Relaxed structures from a DFT study of Au on Al's site at the Sb core of the 30° Shockley partial in AlSb (F-43m)

They can include metastable forms and reference structures, such as a clean host or a free molecule. Learned potentials proposed many of the starting structures, and made any amorphous part.

The defect in the dipole's cell (Al287AuSb288, charge -2), relaxed in r2SCAN:
576
Lattice="23.3494 -21.4254 1.0394 22.1577 21.4254 -0.9375 0 0 17.4789" pbc="T T T"
Sb 13.609 10.247 -0.398
Al 16.15 11.13 -0.262
Al 31.294 11.151 -0.33
Sb 18.729 6.684 -0.211
Sb 26.309 6.671 -0.178
Al 21.256 7.564 -0.176
Al 28.824 7.559 -0.238
Sb 21.228 10.237 -0.19
Sb 28.791 10.228 -0.242
Al 23.752 11.123 -0.185
Sb 16.182 13.813 -0.234
Al 18.722 14.699 -0.156
Al 26.271 14.691 -0.179
Sb 23.868 3.108 -0.091
Al 18.792 4.011 -0.139
Al 26.382 3.999 -0.118
Sb 23.753 13.794 -0.147
Sb 18.793 17.375 -0.064
Sb 26.3 17.352 -0.098
Al 23.996 0.436 0.04
Al 16.582 0.455 0.03
Al 21.336 18.284 -0.036
Sb 14.142 -0.486 0.106
Al 14.126 -3.164 0.285
Al 29.267 -3.116 0.254
Sb 31.91 -7.558 0.423
Sb 34.463 -3.906 0.416
Al 11.686 -6.867 0.482
Al 34.442 -6.611 0.524
Sb 11.708 -4.249 0.489
Sb 9.134 -7.625 0.645
Al 6.636 -3.122 0.749
Al 37.025 -3.064 0.91
Sb 6.719 -0.48 0.949
Al 4.298 0.452 1.027
Sb 44.901 -0.461 1.168
Al 42.405 0.445 1.233
Sb 4.648 3.116 1.338
Sb 37.192 -0.404 1.367
Al 7.233 3.973 1.486
Sb 7.239 6.677 1.5
Al 37.581 4.08 1.616
Sb 37.622 6.741 1.654
Al 9.784 7.545 1.71
Sb 12.428 3.054 1.848
Sb 35.072 3.259 1.809
Al 32.587 7.623 1.803
Sb 32.568 10.281 1.828
Al 12.341 11.175 1.761
Sb 14.908 6.681 1.871
Sb 30.094 6.681 1.938
Sb 17.429 10.247 1.936
Sb 10.405 -0.627 1.985
Al 14.939 3.996 1.952
Al 30.158 4.006 2.004
Sb 22.525 6.674 2.018
Al 17.44 7.567 1.959
Al 25.046 7.562 2.007
Sb 25.016 10.233 1.996
Al 19.962 11.132 1.992
Al 27.534 11.128 1.951
Sb 19.98 13.809 2.031
Sb 27.53 13.794 1.986
Al 22.509 14.704 2.049
Sb 32.739 -0.45 2.119
Sb 20.072 3.116 2.069
Sb 27.652 3.109 2.07
Al 22.593 4.001 2.082
Sb 22.569 17.378 2.141
Al 25.099 18.292 2.117
Sb 25.3 -0.457 2.22
Al 12.798 0.398 2.213
Al 20.23 0.446 2.243
Al 27.81 0.437 2.181
Sb 17.727 -0.446 2.288
Sb 20.407 -18.299 2.397
Al 22.934 -17.399 2.364
Sb 23 -14.719 2.445
Al 22.99 -6.689 2.449
Sb 22.926 -4.015 2.374
Al 17.866 -3.12 2.399
Al 25.447 -3.127 2.381
Al 17.977 -13.806 2.505
Al 25.534 -13.834 2.461
Sb 25.55 -11.151 2.486
Sb 17.978 -11.135 2.531
Al 28.082 -10.26 2.535
Al 20.496 -10.249 2.484
Sb 20.47 -7.575 2.464
Sb 28.071 -7.58 2.502
Al 15.414 -6.698 2.543
Sb 15.367 -4.026 2.49
Sb 30.562 -4.008 2.481
Al 33.089 -3.074 2.533
Al 30.604 -6.687 2.583
Al 10.404 -3.22 2.578
Al 35.054 0.72 2.617
Sb 33.166 -11.178 2.691
Al 12.936 -10.282 2.671
Sb 12.917 -7.624 2.701
Sb 35.715 -7.551 2.741
Al 7.876 -6.702 2.839
Sb 7.884 -4.049 2.902
Al 38.265 -6.698 2.98
Au 8.187 0.501 3.003
Sb 38.325 -4.019 3.069
Al 40.89 -3.142 3.169
Sb 3.105 -0.455 3.238
Al 0.616 0.448 3.299
Sb 41.15 -0.472 3.398
Al 38.655 0.4 3.502
Sb 8.526 3.089 3.637
Sb 38.805 3.102 3.75
Al 11.036 3.939 3.944
Sb 11.095 6.644 3.92
Al 36.369 7.612 3.859
Al 33.869 4.18 4.005
Sb 33.83 6.819 3.994
Al 13.612 7.574 4.03
Sb 13.62 10.268 3.972
Al 31.309 11.151 4.031
Al 28.832 7.573 4.127
Sb 28.798 10.242 4.124
Al 16.155 11.148 4.109
Sb 16.177 13.83 4.141
Sb 16.246 3.114 4.177
Sb 31.425 3.109 4.176
Al 18.778 3.998 4.234
Al 26.384 4.001 4.249
Sb 18.72 6.675 4.16
Sb 26.319 6.674 4.189
Al 21.249 7.56 4.195
Sb 21.229 10.236 4.179
Al 23.754 11.128 4.184
Sb 23.766 13.802 4.221
Al 18.718 14.706 4.219
Al 26.288 14.705 4.185
Al 31.519 0.413 4.329
Sb 23.873 3.11 4.275
Sb 18.776 17.381 4.319
Sb 26.348 17.374 4.27
Al 21.316 18.285 4.338
Sb 21.534 -0.453 4.415
Sb 29.018 -0.459 4.412
Al 16.388 0.448 4.44
Al 24.036 0.44 4.396
Sb 24.18 -18.295 4.541
Sb 13.868 -0.468 4.545
Al 19.152 -17.402 4.597
Al 26.732 -17.409 4.559
Sb 26.793 -14.722 4.647
Al 21.74 -13.827 4.636
Sb 24.259 -7.582 4.643
Al 19.206 -6.69 4.65
Sb 19.146 -4.018 4.58
Sb 26.728 -4.021 4.589
Al 21.655 -3.125 4.55
Al 29.253 -3.121 4.631
Sb 19.219 -14.721 4.673
Al 29.336 -13.83 4.714
Sb 21.753 -11.147 4.666
Sb 29.36 -11.141 4.733
Al 16.721 -10.252 4.726
Al 24.28 -10.26 4.666
Sb 16.695 -7.584 4.712
Al 26.787 -6.696 4.673
Al 14.082 -3.134 4.666
Sb 14.215 -11.16 4.822
Sb 31.916 -7.554 4.792
Sb 34.482 -3.903 4.781
Al 31.901 -10.252 4.851
Al 11.62 -6.678 4.866
Al 34.45 -6.61 4.891
Sb 11.575 -3.99 4.862
Sb 9.126 -7.611 5
Al 6.703 -3.09 5.149
Sb 6.972 -0.441 5.224
Al 35.114 0.719 5.232
Al 37.067 -3.097 5.258
Al 4.484 0.43 5.402
Sb 44.826 -0.459 5.559
Al 42.33 0.448 5.637
Sb 37.428 -0.471 5.714
Sb 4.663 3.121 5.691
Al 7.226 4.033 5.743
Sb 7.245 6.713 5.88
Al 37.609 4.081 5.954
Sb 37.632 6.742 6.022
Sb 35.117 3.235 6.132
Al 9.796 7.554 6.064
Al 12.343 11.18 6.131
Sb 12.39 3.056 6.212
Sb 14.897 6.665 6.242
Al 32.58 7.633 6.205
Sb 32.565 10.289 6.209
Al 14.928 3.975 6.333
Al 30.147 4.011 6.341
Sb 30.088 6.685 6.306
Al 17.432 7.558 6.33
Sb 17.426 10.239 6.303
Al 27.531 11.117 6.321
Sb 20.078 3.115 6.434
Sb 27.643 3.11 6.44
Al 22.597 4 6.45
Sb 22.527 6.673 6.385
Al 25.048 7.558 6.373
Sb 25.013 10.23 6.364
Al 19.96 11.126 6.361
Sb 19.983 13.803 6.397
Sb 27.519 13.783 6.359
Al 22.512 14.701 6.413
Sb 32.959 -0.39 6.472
Sb 22.571 17.375 6.501
Al 25.097 18.294 6.464
Sb 17.756 -0.455 6.586
Sb 25.269 -0.461 6.611
Al 20.253 0.445 6.574
Al 27.768 0.437 6.582
Al 22.921 -17.397 6.732
Sb 20.39 -18.297 6.77
Sb 22.995 -14.717 6.814
Al 25.527 -13.825 6.826
Sb 20.468 -7.576 6.839
Al 22.988 -6.691 6.823
Sb 15.374 -4.038 6.829
Sb 22.923 -4.018 6.75
Sb 30.588 -3.986 6.845
Al 17.872 -3.126 6.753
Al 25.442 -3.13 6.755
Al 12.639 0.431 6.782
Al 17.983 -13.804 6.871
Sb 17.981 -11.133 6.904
Sb 25.551 -11.143 6.855
Al 28.085 -10.252 6.906
Al 20.498 -10.249 6.856
Sb 28.081 -7.57 6.872
Al 15.422 -6.708 6.898
Al 33.121 -3.04 6.89
Al 12.935 -10.286 7.004
Sb 12.921 -7.628 6.992
Al 30.617 -6.67 6.95
Sb 33.169 -11.171 7.063
Sb 35.712 -7.547 7.115
Al 7.874 -6.758 7.216
Al 10.367 -3.266 7.17
Sb 7.861 -4.107 7.301
Al 38.259 -6.692 7.362
Sb 38.307 -4.011 7.469
Sb 3.106 -0.449 7.538
Al 7.935 0.462 7.538
Al 40.869 -3.131 7.553
Al 0.621 0.457 7.628
Sb 10.337 -0.649 7.792
Sb 41.058 -0.455 7.82
Al 38.554 0.474 7.962
Sb 8.45 3.098 7.969
Sb 38.789 3.148 8.134
Al 36.365 7.616 8.224
Al 11.037 3.909 8.325
Al 33.868 4.058 8.346
Sb 11.06 6.619 8.291
Sb 13.609 10.249 8.341
Sb 33.855 6.728 8.35
Al 13.596 7.55 8.399
Al 31.297 11.14 8.407
Sb 16.273 3.113 8.544
Sb 31.391 3.136 8.533
Sb 18.728 6.684 8.529
Al 28.825 7.557 8.501
Sb 21.23 10.239 8.55
Sb 28.791 10.227 8.496
Al 16.15 11.13 8.477
Sb 16.182 13.813 8.506
Al 31.605 0.473 8.615
Sb 23.869 3.107 8.648
Al 18.793 4.01 8.601
Al 26.382 3.998 8.621
Sb 26.309 6.67 8.561
Al 21.256 7.565 8.564
Al 23.755 11.127 8.554
Sb 23.758 13.801 8.593
Al 18.722 14.699 8.583
Al 26.279 14.696 8.556
Sb 26.302 17.368 8.64
Sb 29.097 -0.449 8.745
Sb 18.79 17.375 8.677
Al 21.332 18.283 8.703
Sb 21.488 -0.453 8.795
Al 23.997 0.435 8.778
Al 16.558 0.453 8.778
Sb 24.182 -18.29 8.903
Al 26.73 -17.397 8.903
Al 21.642 -3.124 8.921
Sb 14.103 -0.487 8.854
Al 19.151 -17.396 8.976
Sb 19.218 -14.717 9.045
Sb 26.79 -14.714 9.01
Al 21.74 -13.826 9.007
Sb 21.758 -11.147 9.036
Al 24.283 -10.258 9.037
Sb 24.266 -7.58 9.012
Al 19.194 -6.689 9.021
Al 26.793 -6.69 9.041
Sb 19.131 -4.015 8.951
Sb 26.74 -4.014 8.956
Al 14.135 -3.167 9.027
Al 29.268 -3.116 8.994
Al 29.329 -13.82 9.089
Sb 29.357 -11.135 9.11
Al 16.71 -10.255 9.096
Sb 16.681 -7.583 9.085
Sb 14.193 -11.14 9.189
Al 31.899 -10.252 9.222
Sb 31.91 -7.555 9.165
Al 11.685 -6.86 9.228
Sb 11.705 -4.232 9.227
Sb 34.462 -3.905 9.157
Al 34.443 -6.61 9.265
Sb 9.138 -7.635 9.376
Al 6.652 -3.146 9.504
Al 37.024 -3.063 9.649
Sb 6.696 -0.459 9.697
Al 4.246 0.474 9.79
Sb 44.888 -0.461 9.913
Al 42.395 0.447 9.976
Sb 37.188 -0.403 10.103
Sb 4.612 3.136 10.068
Al 7.188 3.999 10.148
Sb 7.236 6.687 10.247
Al 37.581 4.078 10.354
Sb 37.623 6.739 10.391
Al 9.788 7.54 10.444
Sb 35.072 3.26 10.548
Al 32.589 7.617 10.541
Al 12.34 11.169 10.502
Sb 12.433 3.069 10.569
Sb 14.906 6.679 10.608
Sb 32.571 10.274 10.566
Sb 10.425 -0.669 10.72
Al 14.958 3.998 10.693
Al 30.158 4.004 10.743
Sb 30.095 6.679 10.677
Al 17.441 7.566 10.699
Al 25.046 7.559 10.747
Sb 17.427 10.245 10.675
Sb 25.014 10.231 10.735
Al 19.961 11.13 10.732
Al 27.533 11.119 10.69
Sb 27.524 13.787 10.724
Sb 20.074 3.115 10.808
Sb 27.652 3.109 10.809
Al 22.595 4 10.821
Sb 22.525 6.673 10.757
Sb 19.979 13.807 10.771
Al 22.509 14.701 10.789
Sb 32.737 -0.45 10.859
Al 27.812 0.437 10.919
Sb 22.562 17.375 10.881
Al 25.091 18.283 10.856
Sb 17.728 -0.451 11.022
Sb 25.302 -0.457 10.956
Al 12.812 0.438 10.981
Al 20.232 0.445 10.979
Sb 20.404 -18.297 11.138
Al 22.929 -17.395 11.102
Sb 22.928 -4.016 11.113
Al 17.873 -3.124 11.137
Al 25.448 -3.127 11.12
Sb 22.995 -14.717 11.185
Al 17.977 -13.807 11.243
Al 25.527 -13.83 11.199
Sb 25.548 -11.149 11.228
Al 20.497 -10.251 11.222
Sb 20.471 -7.577 11.202
Sb 28.069 -7.576 11.246
Al 22.991 -6.69 11.188
Sb 15.374 -4.032 11.227
Sb 30.562 -4.008 11.222
Sb 17.979 -11.137 11.269
Al 28.078 -10.255 11.282
Al 15.42 -6.706 11.281
Al 30.604 -6.686 11.325
Al 10.4 -3.282 11.346
Al 33.089 -3.074 11.273
Sb 33.163 -11.182 11.433
Al 12.938 -10.289 11.406
Sb 12.923 -7.629 11.436
Al 35.052 0.721 11.357
Sb 35.713 -7.556 11.481
Al 7.88 -6.754 11.576
Sb 7.886 -4.096 11.639
Al 38.262 -6.701 11.72
Sb 38.321 -4.021 11.809
Al 8.154 0.447 11.757
Al 40.885 -3.144 11.909
Sb 3.077 -0.461 11.988
Al 0.587 0.453 12.046
Sb 41.138 -0.473 12.137
Al 38.646 0.401 12.242
Sb 8.498 3.077 12.328
Sb 38.803 3.102 12.49
Al 36.37 7.608 12.596
Al 11.076 3.898 12.696
Al 33.869 4.18 12.745
Sb 11.071 6.609 12.662
Sb 33.83 6.818 12.735
Sb 13.608 10.246 12.713
Al 13.602 7.547 12.772
Al 16.147 11.135 12.849
Al 31.313 11.137 12.771
Sb 16.252 3.111 12.919
Sb 31.425 3.109 12.915
Sb 18.721 6.675 12.9
Sb 26.319 6.673 12.928
Al 21.25 7.561 12.935
Al 28.833 7.57 12.867
Sb 21.23 10.237 12.918
Sb 28.799 10.239 12.864
Al 23.756 11.128 12.924
Sb 16.171 13.82 12.88
Al 26.293 14.701 12.929
Sb 23.874 3.11 13.014
Al 18.784 3.999 12.975
Al 26.384 4 12.988
Sb 23.769 13.804 12.961
Al 18.712 14.699 12.959
Sb 26.345 17.376 13.01
Sb 21.54 -0.454 13.149
Al 24.04 0.439 13.132
Al 31.517 0.413 13.069
Sb 18.769 17.375 13.057
Al 21.308 18.28 13.079
Sb 29.017 -0.458 13.151
Al 16.403 0.445 13.176
Sb 24.17 -18.292 13.284
Al 19.149 -17.401 13.339
Al 26.717 -17.4 13.307
Sb 19.149 -4.02 13.319
Sb 26.726 -4.018 13.33
Al 21.658 -3.126 13.288
Sb 13.88 -0.471 13.288
Sb 19.216 -14.72 13.413
Sb 26.785 -14.717 13.389
Al 21.736 -13.826 13.378
Sb 21.751 -11.147 13.407
Al 24.277 -10.259 13.408
Sb 24.257 -7.581 13.384
Al 19.209 -6.692 13.388
Al 26.784 -6.692 13.414
Al 14.093 -3.142 13.403
Al 29.253 -3.12 13.371
Al 29.327 -13.835 13.465
Sb 29.358 -11.146 13.476
Al 16.722 -10.256 13.465
Sb 16.698 -7.587 13.451
Sb 31.914 -7.558 13.533
Sb 34.481 -3.906 13.521
Sb 14.217 -11.165 13.558
Al 31.899 -10.257 13.594
Al 11.63 -6.697 13.604
Al 34.448 -6.613 13.631
Sb 11.59 -4.007 13.616
Sb 9.135 -7.627 13.743
Al 6.719 -3.158 13.878
Al 37.065 -3.098 13.999
Sb 6.987 -0.483 13.99
Al 35.112 0.719 13.972
Al 4.458 0.437 14.129
Sb 44.803 -0.463 14.299
Al 42.313 0.449 14.376
Sb 4.65 3.116 14.436
Sb 37.425 -0.472 14.456
Al 7.216 3.981 14.533
Sb 7.249 6.674 14.609
Al 37.607 4.082 14.695
Sb 37.63 6.743 14.763
Al 9.795 7.536 14.816
Sb 35.116 3.235 14.873
Al 32.58 7.633 14.947
Al 12.339 11.171 14.873
Sb 12.395 3.042 14.97
Sb 14.894 6.661 14.986
Sb 30.088 6.685 15.047
Sb 17.424 10.237 15.042
Sb 32.566 10.288 14.954
Al 14.934 3.973 15.074
Al 30.147 4.011 15.081
Sb 22.528 6.673 15.124
Al 17.431 7.556 15.07
Al 25.048 7.558 15.112
Sb 25.013 10.228 15.104
Al 19.958 11.124 15.1
Al 27.531 11.115 15.061
Sb 19.98 13.8 15.135
Sb 27.52 13.78 15.102
Sb 32.957 -0.39 15.211
Sb 20.081 3.115 15.175
Sb 27.643 3.11 15.18
Al 22.599 4 15.189
Al 22.51 14.698 15.154
Sb 22.568 17.372 15.237
Al 25.096 18.288 15.215
Sb 17.773 -0.456 15.318
Al 20.265 0.446 15.308
Al 27.767 0.437 15.322
Sb 25.268 -0.459 15.351
Sb 20.387 -18.297 15.511
Al 22.918 -17.396 15.481
Sb 22.922 -4.017 15.491
Al 17.874 -3.128 15.491
Al 25.441 -3.128 15.495
Al 12.652 0.411 15.531
Sb 22.991 -14.716 15.556
Al 17.982 -13.803 15.613
Al 25.523 -13.825 15.574
Sb 17.979 -11.133 15.645
Sb 25.55 -11.144 15.596
Al 28.083 -10.251 15.647
Al 20.496 -10.249 15.597
Sb 20.467 -7.575 15.58
Sb 28.079 -7.569 15.611
Al 15.425 -6.71 15.636
Al 22.987 -6.691 15.563
Sb 15.378 -4.039 15.571
Sb 30.587 -3.986 15.585
Al 33.12 -3.04 15.629
Al 12.938 -10.295 15.741
Sb 12.928 -7.641 15.731
Al 30.615 -6.671 15.69
Sb 33.165 -11.186 15.802
Sb 35.709 -7.554 15.854
Al 10.376 -3.27 15.918
Al 7.877 -6.767 15.953
Sb 7.87 -4.121 16.046
Al 38.256 -6.696 16.102
Sb 38.305 -4.014 16.208
Al 40.867 -3.134 16.293
Sb 3.105 -0.456 16.269
Al 7.99 0.443 16.327
Al 0.62 0.455 16.348
Sb 10.385 -0.671 16.541
Sb 41.054 -0.456 16.563
Al 38.552 0.475 16.703
Sb 8.46 3.079 16.74
Sb 38.788 3.149 16.875
Sb 11.061 6.611 17.039
Al 36.365 7.618 16.966
Al 11.044 3.899 17.091
Al 33.868 4.059 17.087
Sb 33.854 6.729 17.093
Al 13.593 7.548 17.144
Sb 16.273 3.114 17.288
Sb 31.39 3.136 17.274
Al 31.604 0.473 17.355
Sb 21.487 -0.451 17.537
Sb 29.095 -0.449 17.485
Sb 24.188 -18.293 17.643
Al 19.15 -17.395 17.718
Al 26.741 -17.409 17.681
Sb 26.793 -14.723 17.749
Sb 19.128 -4.013 17.693
Sb 26.738 -4.013 17.696
Al 21.64 -3.123 17.661
Sb 19.216 -14.716 17.786
Al 21.739 -13.825 17.751
Al 29.335 -13.836 17.83
Sb 21.757 -11.146 17.777
Sb 29.359 -11.146 17.838
Al 16.708 -10.252 17.837
Al 24.282 -10.257 17.779
Sb 16.678 -7.58 17.827
Sb 24.265 -7.579 17.753
Al 19.192 -6.687 17.762
Al 26.792 -6.689 17.781
Sb 14.192 -11.139 17.932
Al 31.898 -10.256 17.961
